First-principles data

Q: What does GGA-PBEsol give for AgCuIn2Se4 in Ama2?
A: The energy relative to the I-4 order is 39.06 meV/atom.

Q: What does GGA-PBE give for SnSi2Ge3 in I-4m2 (remark: doubtful: the gap is so narrow that the bands may be crossed or inverted)?
A: The theoretical band gap is 0.14 eV.

Task: estimate the GGA-PBEsol result for AlGa₃N₄ in Pmm2, No. 25.
Answer: electron effective mass 0.20 m_e

Task: estimate the WC result for Ga₅N₂Sb₂As in C2, No. 5 (remark: doubtful: it includes the strain energy of another functional's geometry).
Answer: formation energy -0.09 eV/atom

Q: What does LDA give for PdTiCu₂ in P4/mmm, No. 123?
A: The density of states within about 0.2 eV of the Fermi level is 1.704 states/eV per atom, the mean Fermi velocity is 1.654 10⁵ m/s, the spin polarisation near the Fermi level is 5.03 % and the largest spin moment on one atom is 0.159 μB.

Task: estimate the MACE-MPA-0 (machine-learned potential) result for aluminum phosphate in I4̄, No. 82 (remark: without LO-TO splitting).
Answer: highest zone-center phonon 1084 cm-1

Q: What does PBE+D3 give for GaIn₃P₂As₂ in Cm, No. 8 (+1.6% biaxial strain in the (010) plane, other dimensions held)?
A: The theoretical band gap is 0.00 eV.

Task: estimate the PET-OMat-S (machine-learned potential) result for Ba3GeO5 in I4/mcm (+1% biaxial strain in the (001) plane).
Answer: energy relative to the unstrained cell 0.967 meV/atom and mean in-plane stress, positive in tension 0.862 GPa